a-SiO<sub>2</sub>-coated MoS<sub>2</sub> monolayer, S atom (bonded to 3 Mo at 2.37 to 2.38 Å; 2.8 Å from the defect's centre; 1.5 Å into the monolayer MoS2 from the interface) at an S vacancy with added 2 F (charge -1; spin moment 1 μB; 0.7 Å into the monolayer MoS2 from the interface) in a stack
functional: HSE06 on HSE06+D3(BJ) geometries
remark: one small model of the interface; includes a wider rearrangement of the stack; atoms move off their sites
ground-state intrinsic atomic orbital (IAO) charge on the sulfur atom: -0.12 e